First-principles data

Ir₂Si [#194], P = 20 GPa | MACE-MPA-0 (machine-learned potential) (remark: without LO-TO splitting) | top zone-centre optical mode 378 cm-1